Calculated properties

r2SCAN meta-GGA predicts that Cr7 Ti6 [R-3m] (remark: the magnetic order is undecided) has a max. atomic moment of 0.60 Bohr magnetons, a spontaneous magnetization of 0.02 T, an unsigned degree of spin polarisation at E_F of 2 % and a ferromagnetic stabilization energy relative to the lowest competing magnetic order of 2 meV per magnetic atom.
an optimally tuned hybrid (PBE-based, with a spin-orbit correction) gives Cd5TeSe4 [I-4] a computed E_g^dir − E_g (optimally tuned hybrid) of 0.00 eV.
r2SCAN+rVV10 gives Mn1 P1 Se3 [R-3] a shear modulus of 18 GPa and an E-modulus of 45 GPa.
r2SCAN meta-GGA predicts that O3 Sr1 Zn2 [Pnma] has a high-frequency dielectric constant ε_∞ (r2SCAN) of 3.95.
r2SCAN meta-GGA predicts that N1 Pd32 [Pm-3m] (non-spin-polarized) has an atomic volume of 14.7 Å³/atom.
r2SCANh gives Mg1 O24 S6 Sn2 Zn1 [R3] a computed minimum direct energy gap of 4.93 eV, a computed E_g (with SOC) of 4.90 eV, a density ρ of 3.33 g/cm3 and a decomposition energy (negative if stable) of -9 meV/atom.
r2SCAN meta-GGA gives Sc2ZrN3 [Immm] (remark: 100% if the elements aren't told apart) a Wulff area fraction of the main facet family of 66.8 %.
r2SCAN meta-GGA gives Mn1 Os3 [Pmmm] a max. atomic moment of 3.10 Bohr magnetons, a spontaneous magnetization of 0.00 T, an unsigned degree of spin polarisation at E_F of 0.00 % and a ferromagnetic stabilization energy relative to the lowest competing magnetic order of -204 meV per magnetic atom.